Computed values

crystal, symmetry, system, functional, computed Eg [eV]
MgLaCu2, P63/mmc, "(10-10) surface, 4.0 Å film", DFT (PBEsol), 0.00
SrHgO2, -, "(11-20)-cut slab, about 12 Å thick, with Mg for the outermost Hg", hybrid DFT (HSE06), 3.49